DFT results

Ca2IrPd3As4 [P-4m2] was studied in r2SCAN meta-GGA, where its mean Bader basin volume (Ca) equals 13.8 Å³, its mean Bader basin volume (Ir) equals 22.5 Å³, its mean Bader basin volume (Pd) equals 19.7 Å³ and its mean Bader basin volume (As) equals 19.7 Å³.

La6Ru2In [C2/m] was studied in r2SCAN meta-GGA, where its nearest neighbours (La–Ru) equals 2.43 Å and its nearest neighbours (La–In) equals 3.32 Å.

rhombohedral CaSc2MgZn4 [#166] was studied in r2SCAN meta-GGA, where its wavelength (dip in reflectance) equals 450 nm and its reflectance (dip in reflectance) equals 49 %.

triclinic C10H10N2O4 [#2] was studied in r²SCAN+rVV10, where its electrons per atom (filled shells, C 2p) equals 2.5, its band centre from the valence band top (filled shells, C 2p) equals -5.02 eV, its electrons per atom (filled shells, H 1s) equals 0.6, its band centre from the valence band top (filled shells, H 1s) equals -4.86 eV, its electrons per atom (filled shells, O 2p) equals 4.2 and its band centre from the valence band top (filled shells, O 2p) equals -4.14 eV.

Within r2SCAN meta-GGA, orthorhombic Pt2PdGa [#69] is found to have a states at the Fermi level of 0.57 per eV per atom.

Within r²SCAN+rVV10, rhombohedral RaSr3I8 [#166] is found to have a volume of 47.6 Å³/atom.

Within r2SCAN meta-GGA, monoclinic Ba3Ti4Ta4O21 [#15] is found to have a mean Bader charge (Ba) of 1.67 e, a mean Bader charge (Ti) of 2.35 e, a mean Bader charge (Ta) of 3.04 e and a mean Bader charge (O) of -1.27 e.

Within r2SCAN meta-GGA, triclinic WTe3O12 [#2] is found to have a mean Bader charge (W) of 3.25 e, a mean Bader charge (Te) of 3.58 e and a mean Bader charge (O) of -1.17 e.